Q: What does LDA give for ordered Mg0.8Cd0.2O (Immm, orthorhombic)?
A: The formation energy is -2.7 eV/atom.

Q: What does LDA give for AuBr (P42/ncm)?
A: The calculated energy gap is 1.3 eV.

Task: estimate the GGA-PBE result for the (001) surface of α-moly disilicide (I4/mmm, tetragonal) (15.6 Å film) (remark: doubtful: it includes the strain energy of another functional's geometry).
Answer: E_surf 2.4 J/m2

Q: What does r²SCAN give for the Ti_Hf defect in hafnium dioxide (Pca2_1, orthorhombic) (1 in 8) (remark: doubtful: it includes the strain energy of another functional's geometry)?
A: The substitutional energy is 1.8 eV.

Q: What does r²SCAN give for Ga2InP2As (Cm, monoclinic)?
A: The unit-cell edge length a is 13.26 angstrom, the cell parameter along the b axis is 4.000 angstrom and the c lattice constant is 5.682 angstrom.

Q: What does PW91 give for AlGaInScS6 (R3, rhombohedral) (remark: doubtful: it includes the strain energy of another functional's geometry)?
A: The excess enthalpy over a mechanical mixture of R3 In2GaAlS6 and R3 Sc2GaAlS6 is -1.906 meV/atom.

Q: What does GGA-PBEsol give for the (100) surface of Cu2RhZr3 (Cmmm, orthorhombic) (4.5 Å film)?
A: The work function is 3.7 eV.

Task: estimate the GGA-PBEsol result for the (010) surface of ordered Zr0.25Ti0.75N (C2/m, monoclinic) (4.6 Å film).
Answer: E_surf 3.0 J/m2

Task: estimate the GGA-PBE result for VScGe2Si2 (Amm2, orthorhombic).
Answer: electronic DOS in a window of about ±0.2 eV centered on the Fermi energy 0.311 states/eV per atom

Q: What does GGA-PBEsol give for the neutral Na_Bi defect in CuAu-type BiNa (32-atom cell, Bi-rich)?
A: The defect formation energy is 0.9 eV.

Q: What does WC give for the (100) surface of AlIn2Sb3 (I-4m2, tetragonal) (4.5 Å film)?
A: The electron affinity (EA) is 3.6 eV.

Q: What does HSE06@PBE give for a sheet of ordered InSe0.5S0.5 (Cm, monoclinic) (2 layers) (remark: doubtful)?
A: The electron affinity (EA) is 3.6 eV.

Task: estimate the rSCAN result for VN (P63/mmc).
Answer: electronic DOS in a window of about ±0.4 eV centered on the Fermi energy 0.501 states/eV per atom

Task: estimate the AM05 result for GaCs2BSe6 (P2_1, monoclinic).
Answer: m_e* 0.85 m0

Task: estimate the AM05 result for the N_S defect (site 2 of 3) in ordered Cd0.5Zn0.5S0.75Se0.25 (P3m1, trigonal) (1 in 12).
Answer: calculated largest eigenvalue gap in the neighborhood of the Fermi level 0.772 eV and calculated occupied-unoccupied gap 0.000 eV

Q: What does HSE06@PBE give for the neutral V_Te defect (next to 4 Mg) in ZnMg2STe2 (P3m1, trigonal) (24-atom cell)?
A: The calculated largest eigenvalue gap in the neighborhood of the Fermi level is 0.913 eV and the calculated occupied-unoccupied gap is 0.913 eV.